LAK on r²SCAN geometries predicts that an H atom (neighbours Ga at 1.64 Å (which has 3 O), Ga at 1.80 Å (3 O); nearest O at 2.67 and 2.82 Å) at an O vacancy holding one H (charge +1; as H on metal; the missing O was bonded to 2 Ga and 1 Zn; nearest metals Ga at 1.8 Å, Ga at 1.9 Å, Zn at 2.6 Å, Zn at 3.0 Å and Zn at 3.2 Å) in amorphous InGaZnO4 of low density (5.24 g/cm³) (remark: such values missed their lab check, which had only other elements; a learned potential made the glass) has a quadrupole coupling C_Q of ²H of 0.066 MHz and a field-gradient asymmetry η of 0.40.